| Formula | Symmetry | Theory | Remark | Longitudinal-optical (LO) phonon frequency at the Brillouin zone center [1/cm] | observed |
|---|---|---|---|---|---|
| pyrophanite (MnTiO3) | R-3 | PBE+D3 | D3 may have made this false; the highest of several in any direction | 664 | - |
| wolframite nickel(II) tungstate | - | PBE+U | the highest of several in any direction | 867 | - |
| cubic silicon diphosphate | Pa-3 | revPBE+D3 | the highest of several | 1302 | - |
| indium(III) nitride | - | HSE06+D3 | the highest of several in any direction | 632 | zone-centre LO phonon 588 cm⁻¹ (wurtzite, A1, first-order Raman scattering) |
| brucite magnesium dihydroxide | P-3m1 | DFT (LDA) | the highest of several in any direction | 3677 | - |
| titanium mononitride | - | DFT (PBEsol) | the same as its TO mode, since it is a metal in this method | 536 | - |
| alpha-KHF2 | I4/mcm | revPBE+D3 | the highest of several in any direction | 1718 | - |
| scheelite-type BaMoO4 | I41/a | DFT (LDA) | the highest of several in any direction | 915 | - |
| β-silver(I) molybdate | - | HSE06+D3 | D3 may have made this false; the highest of several | 910 | - |
| monoclinic gallium sesquisulfide | - | r2SCAN+D4 | the highest of several in any direction | 435 | Ga2S3 (γ, F-43m): zone-centre LO phonon 10.8 THz (298 K, infrared reflectivity) |
| T′-neodymium copper oxide | - | r2SCAN+U | the highest of several in any direction; with HSE06's ε∞ | 620 | - |
| cubic tricobalt tetraoxide | Fd-3m | revPBE | the highest of several | 575 | - |
| kyawthuite (bismuth antimonate) | - | r2SCAN0 | the highest of several in any direction | 808 | - |
| 3R-copper(I) chromite | - | r2SCAN+rVV10 | the highest of several in any direction; with HSE06's ε∞ | 778 | - |
| spinel zinc manganese oxide | - | r2SCAN+U | the highest of several in any direction; with HSE06's ε∞ | 727 | - |
| tetragonal bismuthyl bromide | - | r2SCAN+D3 | the highest of several in any direction | 527 | - |
| rock-salt niobium(IV) carbide | - | vdW-DF3-opt2 | the same as its TO mode, since it is a metal in this method | 532 | - |
| trigonal dilithium hexafluorozirconate | - | DFT (PBE) | the highest of several in any direction | 599 | - |
| cubic CABB | Fm-3m | hybrid DFT (HSE06) | the highest of several | 170 | - |
| trigonal caesium hexafluorohafnate | P-3m1 | BLYP | the highest of several in any direction | 497 | - |
| inverse spinel NFO | Imma | HSEsol | the highest of several in any direction | 727 | - |
| 1T-platinum(IV) sulfide | - | BLYP | it relaxed far from the starting structure; the highest of several in any direction | 303 | - |
| cubic BZO | Pm-3m | PBE0 | the highest of several | 697 | - |
| orthorhombic YFeO3 | Pnma | hybrid DFT (HSE06) | the highest of several in any direction | 668 | - |